First-principles data

Zr3SnS (Pnma)
functional: r²SCAN
density of states at the Fermi level: 0.41 per eV per atom

tetragonal PtTl$_2$ (I4/mcm)
functional: r²SCAN
density of states at the Fermi level: 0.36 per eV per atom

antiperovskite AlCLu$_3$
functional: r²SCAN
density of states at the Fermi level: 0.088 per eV per atom

MgSn5 (C2/m)
functional: r²SCAN
density of states at the Fermi level: 0.51 per eV per atom

LaCoRhAs2 (P4/nmm)
functional: r²SCAN
density of states at the Fermi level: 0.47 per eV per atom

rhombohedral Ni$_3$PZn$_2$ (R$\bar{3}$m)
functional: r²SCAN
density of states at the Fermi level: 0.55 per eV per atom

tetragonal AsMgRh$_2$ (P4/mmm)
functional: r²SCAN
density of states at the Fermi level: 0.34 per eV per atom

CrFeCoGe (Imm2)
functional: r²SCAN
density of states at the Fermi level: 0.39 per eV per atom